Computed values

Q: What does HSE06 hybrid DFT give for In_Al defect near the interface between amorphous Al₂O₃ and the amorphous In₃GaZn₂O₈ beneath it (layer: amorphous Al₂O₃, distance from interface 1: 0.3 Å, bonded atoms: 4 O) (remark: one site in one model; shallow levels aren't counted; a charge may be bound only by the small cell)?
A: The stable charge state q at E_F = E_V (amorphous In₃GaZn₂O₈) is 1 e and the stable charge state at the CBM of amorphous In₃GaZn₂O₈ is 0.00 e.

Task: estimate the HSE06 hybrid DFT result for V_O–N complex near the a-HfO₂/a-In₃GaZn₂O₈ interface (0.1 Å into the a-HfO₂ from interface 1) (remark: one site in one model; shallow levels aren't counted; includes a wider rearrangement of the stack; a more oxidized form may be more stable).
Answer: stable charge state q at E_F = E_V (amorphous In₃GaZn₂O₈) 5 e